DFT results

r2SCAN+rVV10 run on Pt(111) (clean surface), surface Pt atom (bonded to 9 Pt, and to O of the adsorbate; level with the adsorbate-free surface's top heavy atom; one of 2 alike) beside the adsorbed product of the step H2O → OH* + H* (H2O dissociates at a bond to H), coverage 0.94 × 10¹⁴ cm⁻² (remark: the program warned about the relaxation's electronic state; the product may have lower forms) finished: d_min(Pt–Pt) = 2.70 Å, maximum bond distance r_max(Pt–Pt) = 2.90 Å, Pt(surface)-O(adsorbate) bond distance = 2.13 Å